Computed values

LaYCo (Immm, No. 71)
functional: DFT-PBEsol
lowest optical phonon at the zone centre (negative if imaginary): 56.36 cm⁻¹

LaTiGaGe$_{2}$ (I$\bar{4}$m2, No. 119)
functional: DFT-r2SCAN
remark: doubtful
resistivity at 300 K: 155.2 μΩ cm